Computed values

Task: estimate the r²SCAN result for VCoH (Pmma).
Answer: volume 8.6 Å³ per atom

Q: What does r²SCAN give for hexagonal NaBeAs (P6_3/mmc, no. 194)?
A: The energy of formation is -0.53 eV per atom.